Calculated properties

Task: estimate the r²SCAN+rVV10 with HSE06 band edges result for P-62m TaN(10-11)/R-3m RbSmO2(10-14) (remark: this method failed a lab check: a barrier's change between two metals on one substrate; 4f levels left out).
Answer: electron injection barrier 0.66 eV and hole injection barrier 4.22 eV

Task: estimate the r²SCAN+rVV10 with HSE06 band edges result for R-3 Pd20Te7(01-12)/P4mm BaTiO3(100) (remark: this method failed a lab check: a barrier's change between two metals on one substrate).
Answer: electron injection barrier 0.36 eV and hole injection barrier 2.92 eV

Task: estimate the r²SCAN+rVV10 with HSE06 band edges result for Im-3m W(100) on Pmn21 Cu2HgSiS4(110) (remark: this method failed a lab check: a barrier's change between two metals on one substrate).
Answer: electron injection barrier 0.28 eV and hole injection barrier 1.36 eV

Task: estimate the r²SCAN+rVV10 with HSE06 band edges result for I4/m Ti5Te4(110)/P2/c InNbO4(010) (remark: this method failed a lab check: a barrier's change between two metals on one substrate).
Answer: electron injection barrier 0.71 eV and hole injection barrier 4.16 eV

Task: estimate the r²SCAN with HSE06 band edges result for the YAu–β-Ga2O3(001) interface (remark: this method failed its lab check).
Answer: electron injection barrier -0.11 eV and hole injection barrier 4.29 eV

Task: estimate the r²SCAN+rVV10 with HSE06 band edges result for Tl(0001)/zircon-structured YPO4(100).
Answer: electron injection barrier 3.04 eV

Task: estimate the r²SCAN with HSE06 band edges result for the Lu3Si5–Ga2AsSb(001) interface (remark: this method failed a lab check: a barrier's change between two contacts on one III–V crystal; this method failed a lab check: a barrier's change between two nitrides or other such compounds on Si or Ge).
Answer: electron injection barrier -0.11 eV and hole injection barrier 0.52 eV

Task: estimate the r²SCAN+rVV10 with HSE06 band edges result for P4/mcc NbTe4(100)/Fd-3m C(111) (remark: this method failed a lab check: a barrier's change between two metals on one substrate).
Answer: electron injection barrier 3.58 eV and hole injection barrier 1.72 eV